Calculated properties

Task: estimate the LAK on r²SCAN geometries result for a Ga atom (bonded to 4 O; 3.36 Å from the defect) at interstitial H (charge +1; as a hydroxyl; nearest metals Ga at 2.3 Å, Ga at 2.5 Å, In at 3.2 Å, Ga at 3.4 Å and In at 3.5 Å) in a-InGaZnO4 cooled at a rate of 270 × 10¹² K/s (remark: such values missed their lab check; a learned potential made the glass; includes a lasting rearrangement of the glass).
Answer: ⁷¹Ga quadrupole coupling C_Q (eQV_zz/h) 20.7 MHz